DFT results

1. hexagonal Hf$_{4}$Al$_{3}$ (space group P6/mmm, #191): PBEsol+SOC bulk resistivity at room temperature 23 μΩ-cm
2. orthorhombic Al$_{3}$O$_{3}$N (space group Pnma, #62): DFT-r2SCAN highest phonon frequency ω$_{max}$ 994 cm^-1, ω$_{LO}$,max at Γ 994 cm^-1, average phonon frequency 501 cm^-1, first-moment Debye temperature 961 K, width of the largest phonon bandgap 0 cm^-1, zero-point energy 93.2 meV atom⁻¹